First-principles data

compound	system	theory	lg θeq for molecular adsorption at 250 °C, with no reactions considered
clean Mo(110)	NH3 adsorbed, 1.12 nm² supercell, gas pressure 10 Pa	transition-state theory on r2SCAN+rVV10	-0.3